Simulation summary

formula & space group & case & method & result \\
\hline
Ta₂Fe₃Sn & P6₃/mmc, hexagonal & point defect V_Ta[0], 36-atom simulation cell & LDA & electronic DOS in a window of about ±0.4 eV centered on the Fermi energy 0.970 states/eV per atom; spin polarization around the Fermi energy 5.54 %; total magnetic moment per cell 29.1 μB; largest local spin magnetic moment μ_spin 1.763 μB \\
SrFe₂P₄ & I4/mmm, tetragonal & point defect P_Fe[0], 28-atom simulation cell & N12 & electronic DOS in a window of about ±0.4 eV centered on the Fermi energy 0.505 states/eV per atom \\
Ti₂CoCu₃Al₂ & Pm, monoclinic & point defect In_Al (5-fold site), with 12.5% indium & r²SCAN & electronic DOS in a window of about ±0.4 eV centered on the Fermi energy 0.638 states/eV per atom \\
Co₂Sn₃ & P6₃/mmc, hexagonal & - & GGA-PBEsol & electronic DOS in a window of about ±0.4 eV centered on the Fermi energy 0.870 states/eV per atom \\
Zr₂Ir₆B & P4/mmm, tetragonal & point defect W_Zr, 1 in every 8 substituted & r2SCAN+SOC & electronic DOS in a window of about ±0.4 eV centered on the Fermi energy 0.394 states/eV per atom \\
TaNb4Ge3 & C2/c & neutral Nb-on-Ta antisite, 32-atom cell & GGA-PBEsol & electronic DOS in a window of about ±0.4 eV centered on the Fermi energy 0.551 states/eV per atom \\
Sc₃Hf₉Al₂₂Ga₂ & P1, triclinic & middle pair & HSE06 & electronic DOS in a window of about ±0.4 eV centered on the Fermi energy 0.274 states/eV per atom \\
Hf₂CoCu₃Al₂ & P3m1, trigonal & point defect Alᵢ[0], 32-atom simulation cell & HSEsol & electronic DOS in a window of about ±0.4 eV centered on the Fermi energy 0.291 states/eV per atom \\
Hf₂Zr₃TiN₆ & C2/m, monoclinic & - & HSE06 & electronic DOS in a window of about ±0.4 eV centered on the Fermi energy 0.309 states/eV per atom \\
Hf₄IrZn₃ & Pmmm, orthorhombic & - & MS-B86bl & electronic DOS in a window of about ±0.4 eV centered on the Fermi energy 0.537 states/eV per atom \\
VNi₂Zn & P4/mmm, tetragonal & point defect Cd_Zn, 1 in every 8 substituted & r2SCAN+SOC & electronic DOS in a window of about ±0.4 eV centered on the Fermi energy 0.694 states/eV per atom \\
Zr₃W₃N₄ & C2, monoclinic & point defect Zr_W[0] (site 2 of 2), 30-atom simulation cell & LDA & electronic DOS in a window of about ±0.4 eV centered on the Fermi energy 0.405 states/eV per atom \\
Ca₂Pt₃CuAl₄ & P-4m2, tetragonal & point defect V_Al[0] (site 1 of 3), 30-atom simulation cell & HSE06 & electronic DOS in a window of about ±0.4 eV centered on the Fermi energy 0.377 states/eV per atom \\
CdI2-type ZrTe₂ & - & point defect Mo_Zr, 1 in every 9 substituted & r2SCAN+rVV10 & electronic DOS in a window of about ±0.4 eV centered on the Fermi energy 0.262 states/eV per atom; spin polarization around the Fermi energy 19.13 %; total magnetic moment per cell 2.663 μB; largest local spin magnetic moment μ_spin 2.137 μB \\
CaPtCuGa2 & I-4m2 & - & HSE12s & electronic DOS in a window of about ±0.4 eV centered on the Fermi energy 0.391 states/eV per atom \\
CaCu₄As₂ & R-3m, rhombohedral & point defect Hg_Cu (next to 4 As and 6 Cu), 1 in every 16 substituted & HSE06 & electronic DOS in a window of about ±0.4 eV centered on the Fermi energy 0.112 states/eV per atom \\